compound, space group, method, result
monoclinic Pb6Se5S, "C2/m, no. 12", r2SCAN+rVV10, mean Bader charge (Pb) 0.96 e; mean Bader charge (Se) -0.95 e; mean Bader charge (S) -1.05 e
AgGa2AsSe2, I-4m2, r2SCAN+rVV10, mean Bader charge (Ag) 0.33 e; mean Bader charge (Ga) 0.93 e; mean Bader charge (As) -0.74 e; mean Bader charge (Se) -0.72 e
rhombohedral CaNi3(CO3)4, "R32, no. 155", r2SCAN+U, mean Bader charge (Ca) 1.66 e; mean Bader charge (Ni) 1.44 e; mean Bader charge (C) 2.39 e; mean Bader charge (O) -1.29 e
RhPd2In6, P-3m1, r2SCAN, mean Bader charge (Rh) -1.02 e; mean Bader charge (Pd) -0.93 e; mean Bader charge (In) 0.48 e